First-principles data

| crystal | system | functional | remark | correlation energy U [eV] |
|---|---|---|---|---|
| +2 charged peroxide defect (self-trapped holes) in amorphous InGaZnO4 with a low density of 4.75 g cm⁻³ | on atoms within a few angstroms of one oxygen site at the valence band top, originally bonded to zinc at 1.91 and 1.98 Å and indium at 2.06 Å | hybrid DFT (HSE06) | a learned potential made the glass; not checked against measurements, and a related check on crystals missed; a single hole may be bound too weakly; one site in one model | 0.19 |